Computed values

CH3OH* → CH3* + OH* on C6H6-precovered Mo(110) (1.7 C6H6/nm²) (1.75 nm² cell) was studied in harmonic transition-state theory on rev-vdW-DF2 (remark: this method missed its lab check on clean surfaces' barriers; the program warned about an electronic state; any barrier to entering the layer is left out), where its log10 of the reactive sticking coefficient at 300 °C, neglecting site blocking by the layer equals -3.9.
Be on Si's site next to S on C's site in 4H-SiC (P63mc) (4H polytype, charge +1, spin 1/2, on the hexagonal site of Si and the quasi-cubic site of C, about C1 symmetry, nucleus: C with 4 Si at 1.88 to 1.90 Å, 2.97 Å from the atom with the most spin) was studied in HSE06 hybrid DFT, where its A_iso(¹³C) equals 12.1 MHz, its dipolar ¹³C hyperfine coupling constant T (A∥ = a_iso + 2T) equals 8.14 MHz, its integrated spin magnetization in the atom's Voronoi volume equals 0.073 electrons, its Ns↑ − Ns↓ in the atom's PAW sphere equals 0.003 electrons and its spin-up minus spin-down p occupation in the atom's PAW sphere equals 0.044 electrons.
Within TASK, the Si-site vacancy in the interface region of SiO2 on a 4H-SiC(1-100) substrate (1.9 Å into the 4H-SiC from interface 1, at a site bonded to 4 C) (remark: one site in one model; the defect moves or rebonds away from this site; its rebonding leaves an atom further out short of a bond; a broken-symmetry spin state; the same calculation in HSE06 missed its lab check) is found to have an Et − Ev (+1/0), 4H-SiC of 1.50 eV.
Within r2SCAN meta-GGA, a Ga atom (bonded to 5 O; 2.63 Å from the defect) at interstitial H (charge +1; as a hydroxyl; nearest metals Ga at 2.5 Å, Ga at 2.6 Å, Ga at 2.6 Å, Ga at 3.1 Å and Ga at 3.2 Å) in amorphous indium gallium zinc oxide with an atomic ratio of In:Ga:Zn = 1:4:1 (remark: not checked against measurements; a learned potential made the glass; without the cell's charged background, about 0.2 eV higher per unit of positive charge; with the core hole its sign may differ) is found to have a ΔEB(Ga 1s, initial state) with respect to the pristine-film Ga average of -0.24 eV and a Ga 1s BE shift (initial state only, same atom, defective minus pristine) of 0.04 eV.
Interstitial Ru in Al2SbAs (P-4m2) (an ordered alloy) was studied in HSE06 hybrid DFT (remark: a lower state may be missing; this method missed its lab check), where its lowest thermodynamically stable charge state equals 0.00 e.
Within r2SCAN+rVV10, adsorption structure of SiH3Cl on bare, non-hydroxylated m-HfO2(-111) (coverage 0.76 per nm², intact) (remark: partly dissociated, with a bond stretched by over 18%; at best metastable, as a reacted form is lower in r2SCAN+rVV10) is found to have a substrate deformation energy E_def,sub of 2.04 eV, an E_def(adsorbate) of 3.30 eV, an interaction energy (E_int) of the distorted fragments, adsorbate and surface of -7.09 eV, an adsorption energy contribution from nonlocal vdW correlation of -0.38 eV, a ΔZPE_ads of 0.11 eV and a highest harmonic wavenumber of the adsorbate of 2197 cm-1.
Ga and Lu co-doped wurtzite AlN (4.17% and 4.17% of cation sites, respectively) (stress-free, one quasi-random Al44Ga2Lu2N48 cell, lowest unconstrained path found for polarization reversal in 48 formula units) was studied in DFT-LDA (remark: not checked against measurements), where its ferroelectric switching barrier equals 89.7 meV per formula unit.
Within rev-vdW-DF2, SiH3SiH2SiH2 on Si-terminated MnP-type RhSi(011) (cell axes b < a < c) pre-covered with 10.1 F/nm² (1.58 nm² cell) (remark: the surface itself rearranges; the layer has a lower arrangement that the search missed; may include a further rebuilding of the surface) is found to have a closest Si(ads)–Rh(surf) contact of 2.40 Å, a nearest-neighbour distance from adsorbate Si to surface Si of 2.73 Å, a closest H(ads)–Rh(surf) contact of 1.62 Å, a d_max(Si-H) within the adsorbate of 1.80 Å and a maximum Si-Si bond length within the adsorbate of 2.39 Å.
Be migration by the vacancy mechanism in Ti5Si3 (P63/mcm) (on Ti's site, paired with a vacancy of Ti) was studied in r2SCAN meta-GGA (remark: this method missed its lab check; an upper bound), where its Ea for diffusion at constant cv equals 2.43 eV.
Within r2SCAN ΔSCF on r2SCAN+rVV10 geometries, an O atom (bonded to C, and to Ga of the surface; O-C 1.17 Å, O-surface Ga 2.17 Å) of intact adsorbed Mo(CO)6 on β-Ga2O3 (010) surface without adsorbates (coverage 0.73 per nm²) (remark: its lab check passed, but had no case like this; the surface is metastable, as it has a lower form) is found to have an EB(O 1s) (adsorbate-free surface E_vac = 0, calibrated to one experimental line) of 539.60 eV, an O 1s relative binding energy (substrate line set to zero) of 3.26 eV, an initial-state part of BE(O 1s) − BE(substrate O 1s) of 3.18 eV and a screening component of the substrate-referenced oxygen 1s binding-energy shift of 0.08 eV.
Within rev-vdW-DF2, H2 adsorbed on the mixed aluminum/rhodium-terminated (110) face of RhAl already covered with 4.9 iodine atoms per square nanometer (1.01 nm² cell) (remark: this method missed its lab check on clean surfaces) is found to have a ΔE_ads (negative for stable adsorption) of -0.15 eV.
The reaction Si-O + HCl → Si-Cl + H-O of one molecule with one Si-O bond in a-SiOCN containing 11 at.% H (Si40O40N18C10H14 cell) (mean over 3 typical bonds) was studied in rev-vdW-DF2 on r2SCAN+rVV10 geometries (remark: the same calculation in r2SCAN+rVV10 missed its lab check on reaction energies; the glass is a bond-switching model; many such bonds gave no path; at some sites the attacked bond doesn't fully break), where its ΔEr with respect to the isolated gas molecule and the empty glass host (exothermic if < 0) equals 1.61 eV.
The Al(Si)–P(Si) center in sinoite (Si2N2O) (charge -1, spin 1/2, about C1 symmetry, nucleus: P with 1 O at 1.61 Å and 3 N at 1.71 to 1.89 Å, part of the defect and with the most spin) was studied in DD-PBE0 on HSE06 geometries (remark: this charge is never the stable one), where its integrated spin magnetization in the atom's Voronoi volume equals 0.446 electrons.
Within RPBE, a 2-atom Fe cluster on Co(0001) (lowest flat-lying form) is found to have a smallest Fe-Fe separation within the cluster of 2.68 Å, a min. distance to a surface cobalt atom of 2.32 Å, a cluster charge by Bader (QTAIM) partitioning of 0.40 e, a Hirshfeld-partitioned net spin moment on the supported cluster of 6.4 μ_B and a cluster adhesion energy referenced to the unrelaxed gas-phase cluster in its supported shape (positive means bound) of 5.56 eV.
The band of the Si-O stretch of OH bonded to Si (mixed with the motion of the slab's own bonds; bend of OH bonded to Si; the higher in wavenumber of 2 such; 6 modes per cell) at the reacting site after the step Hf-O-H* + HfCl4 → Hf-O-HfCl3* + HCl (earlier: HfCl4 binds at O-H and loses Cl as HCl, then H2O replaces the grafted group's Cl with OH, releasing HCl (three times)) on α-cristobalite SiO2(101) surface with 4.9 single silanol groups per nm² (1.6 nm² cell) was studied in rev-vdW-DF2 (remark: the product may have lower forms), where its avg. bond length (stretching bonds) equals 1.633 Å.
Within ωB97M-V/SMD//B3LYP-D4, the second intermediate in the aqueous cleavage of the Mo-O bond of MoO2(OH)-OMoO2OH (a cluster model of MoO3) by acetic acid (3 further explicit waters, etchant at 1 mol/L, a path on which the metal first binds the new group; at this point: with the bond whole and a new group other than water on the metal) is found to have a Wiberg index of the scissile Mo–O bond to the leaving group of 0.92.
Within LAK on r2SCAN geometries, an In atom (neighbours O at 2.07, 2.07, 2.16, 2.18 and 2.26 Å; nearest metal Ga at 2.89 Å; 5.34 Å from the defect) at an O vacancy holding one H (charge 0; as H on metal; the missing O was bonded to 2 Ga and 1 Zn; nearest metals Ga at 2.0 Å, Zn at 2.0 Å, Ga at 2.1 Å, Ga at 3.4 Å and Zn at 3.9 Å) in amorphous indium gallium zinc oxide with an atomic ratio of In:Ga:Zn = 1:3:2 (remark: not checked against measurements; a learned potential made the glass; the isotropic part lacks core polarization; this form is never the stable one in HSE06) is found to have an isotropic hyperfine constant A_iso of ¹¹⁵In of 63.7 MHz, a ¹¹⁵In A-tensor principal value (smallest by absolute value) of 62.3 MHz, a principal ¹¹⁵In hyperfine coupling constant of intermediate magnitude of 62.9 MHz and a ¹¹⁵In A-tensor principal value (largest by absolute value) of 65.9 MHz.
The reaction N(g) → N(surface) on initially bare Rh(100), after adsorbing 3.5 N per nm² (1.15 nm² cell) was studied in r2SCAN+rVV10 (remark: this method missed its lab check; its electronic state is in doubt), where its mean ΔE_rxn from zero up to this coverage equals -5.50 eV.
Within CCSD(T)//ωB97X-D3(BJ), the gas-phase ion-pair formation e⁻ + GaF3(SMe2) → GaF3⁻ + Me2S⁺ + e⁻ (remark: not checked against measurements) is found to have a thermodynamic threshold energy at 0 K of 8.19 eV.
the reaction Zr(CH3O)(MeCp)2(CH3)(g) + 25/6 Al(CH3CH(CH2)CH3)3(g) → ZrAl3(s) + 7/6 Al(MeCp)(g) + cyclo[C(CH2)CHCHCHCH](g) + 25/4 CH3CH(CH3)CH3(g) + 25/4 CH3C(CH2)CH3(g) + CO(g) + 35/12 H2(g) was studied in rev-vdW-DF2 (remark: this method missed its lab check, putting depositions too far uphill), where its reaction energy without zero-point or thermal corrections equals 5.76 eV, its reaction Gibbs energy at 200 °C with all gaseous species at partial pressures of 1 bar equals -4.58 eV, its reaction Gibbs energy at 300 °C with all gaseous species at partial pressures of 1 bar equals -6.50 eV and its reaction Gibbs energy at 400 °C with all gaseous species at partial pressures of 1 bar equals -8.41 eV.
Within rev-vdW-DF2, the decomposition step of surface-bound cyclic C(CHCH)CHCHCHCH to cyclic C(CHC)CHCHCHCH plus adsorbed H on Al/Ru-terminated RuAl(110) (remark: this method missed its lab check) is found to have a forward activation barrier from the adsorbed reactant of 0.59 eV.
Ru(dmbd)(CO)3* → Ru(CO)3* + dmbd* on Ru(0001) + 3.8 CO/nm² (1.59 nm² cell, dmbd: 2,3-dimethylbutadiene) was studied in harmonic transition-state theory on optB88-vdW//rev-vdW-DF2 (remark: the same calculation in rev-vdW-DF2 missed its lab check on clean surfaces' barriers; a ligand is bound by another atom than usual; an adsorbed state may be short-lived; the barrier may be far too high, as the top wasn't joined to the reactant; no saddle, as the path falls straight to the products; may be too fast, as any rise to the separated fragments isn't counted), where its log₁₀ of the forward rate constant kf (s⁻¹) at 200 °C equals 5.9, its log₁₀ of the forward rate constant kf (s⁻¹) at 300 °C equals 7.3 and its log₁₀ of the forward rate constant kf (s⁻¹) at 400 °C equals 8.2.
Within r2SCAN meta-GGA, Ir(B) in BN (No. 216) (remark: the spin is unsure) is found to have an unpaired electron number in the q = +2 state of 0.0, an unpaired electron number in the q = +1 state of 1, an unpaired electron number in the q = 0 state of 2, an unpaired electron number in the q = -1 state of 3, an unpaired electron number in the q = -2 state of 2 and an Ir site-projected magnetic moment inside the PAW augmentation sphere, defect charge +1 of 0.51 μ_B.
Within HISS, P(S) in zinc-blende ZnS (net spin 0 μB at charge +3 and 1 μB at charge +2) (remark: it has rearranged away from the named sites; one charge is never the lowest (negative U)) is found to have a mass-weighted lattice relaxation ΔQ between the +3 and +2 charge states of 8.44 amu^½ Å and a largest atomic displacement between the +3 and +2 charge states of 0.71 Å.